Calculated properties

(110) surface of tungsten with a 2×1 superstructure of oxygen in threefold hollows at half-monolayer coverage, surface W atom (bonded to O and 10 W, and to S of the adsorbate; 1.1 Å below the adsorbate-free surface's top heavy atom) beside reacted EtSH (split into C2H5S (on W) and H (on W)), at a coverage of 0.88/nm² by r2SCAN on r2SCAN+rVV10 geometries (remark: other products may be lower) -> Bader charge on W in the ground state 0.57 e, net Bader charge of the core-ionized tungsten atom, core-hole charge included 0.01 e
tungstenite (tungsten disulphide) (P63/mmc, no. 194), W vacancy neighboring the S vacancy, 2H polytype, at the measured lattice, charge -2, atom: W with 5 S at 2.27 to 2.40 Å, 2.4 Å from the defect by DFT (r2SCAN) (remark: the ground state's spin is unsure) -> ground-state Bader charge of W 1.23 e, Δq_Bader(W) relative to the pristine bulk -0.13 e
clean GaN(10-10), W atom (in C6O5W; bonded to 6 C, and to Ga of the surface) of reacted W(CO)6 (split into C6O5W (on Ga and N) and O (on Ga)), at a coverage of 1.01/nm² by r2SCAN on r2SCAN+rVV10 geometries (remark: other products may be lower) -> Bader charge on W in the ground state 1.56 e, net Bader charge of the core-ionized tungsten atom, core-hole charge included 1.25 e, increase in the adsorbate's Bader electron population with the core hole (an overestimate of the charge transfer) 0.41
aminated monoclinic HfO2(001) slab with 3.8 NH2 and 3.8 OH per nm², both in bridge sites, W atom (in F5W; bonded to 5 F, and to N and O of the surface) of reacted WF6 (split into F5H2NW (with NH2 from the slab, on Hf and O) and F (on Hf)), at a coverage of 0.95/nm² by r2SCAN on r2SCAN+rVV10 geometries (remark: the surface is metastable, as it has a lower form; other products may be lower) -> Bader charge on W in the ground state 3.22 e
MoC (P-6m2), W migration by the interstitial mechanism by DFT (r2SCAN) -> q_Bader(W) at the transition state 1.08 e, magnetic moment of W at the transition state 0 Bohr magnetons, saddle-point relaxation volume 25.6 Å^3, minimum W-C distance at the transition state 1.89 Å, minimum W-Mo distance at the transition state 2.23 Å
added W atom in a-TiO2, charge state +6, averaged over cells by DFT (r2SCAN) (remark: a learned potential made the glass; a saddle is unconfirmed) -> Bader charge on the tungsten (W) atom at the migration transition state 3.06 e, transition-state total magnetic moment for migration 0.0 Bohr magnetons, nearest-neighbor distance of W at the transition state of migration 1.75 Å, elastic strain energy of the glass network at the migration transition state 15.52 eV
Mo2C (Pbcn), added W atom, having taken the site of one Mo, which it pushed off by DFT (r2SCAN) -> partial charge on tungsten from Bader analysis 0.91 e, local magnetic moment on W 0 Bohr magnetons, V_rel 16.6 Å^3, shortest tungsten-carbon distance 2.08 Å